Simulation summary

ordered In0.5Al0.5As0.5Sb0.5 (Pmm2, no. 25), +2.4% uniaxial strain along [010], other dimensions held by DFT (r2SCAN) => lowest optical phonon at the zone centre (negative if imaginary) 38.84 cm⁻¹
ordered BaSe0.25Te0.75 (Pmmm, no. 47) by r²SCAN+D4 => static permittivity 12.3
Ga5InN5Sb (P3m1, no. 156) by DFT (r2SCAN) => density of states within about 0.4 eV of the Fermi level 0.100 states/eV per atom
Cd2InBi (P4/mmm) by hybrid DFT (HSE06) => calculated band gap 0.00 eV
Mg2Au2Y (I4/mmm, no. 139) by DFT (r2SCAN) => density of states within about 0.2 eV of the Fermi level 0.499 states/eV per atom, Drude plasma energy (mean over directions) 6.073 eV, Drude plasma energy (in the basal plane) 6.165 eV, Drude plasma energy (along c) 5.884 eV, resistivity times mean free path, ρλ (mean over directions) 10.57 10⁻¹⁶ Ω m², resistivity times mean free path, ρλ (in the basal plane) 10.13 10⁻¹⁶ Ω m²
CoSiN2 (P63/mmc) by PBEsol+DMFT => largest lasting moment of a d shell in the paramagnet 0.207 μB, largest instantaneous moment of a d shell 1.407 μB, mass enhancement of the quasiparticles 1.258
NbAlO4 (P2_1/c, no. 14) by hybrid DFT (HSE06) => calculated band gap 3.24 eV
ZnCdMgS3 (R3m, no. 160), +1% uniaxial strain along [11-20] by SevenNet-0 (machine-learned potential) => volume 23.2 Å³ per atom
RhPt2Zn (I-4m2) by MS2 => calculated band gap 0.00 eV
ScBiO3 (R3c, no. 161) by GW (G0W0@r²SCAN) => calculated band gap 4.17 eV
HfPdCuSi2 (I-4m2) by DFT (LDA) => volume 14.3 Å³ per atom
1T-HfS2 (P-3m1, no. 164) by r²SCAN+D3(BJ) => calculated band gap 1.36 eV [measured: band gap 1.9 eV]